Task: estimate the r2SCAN+U result for Li3Ag4Fe2Cr3O16 in Cm.
Answer: enthalpy of formation -1.43 eV/atom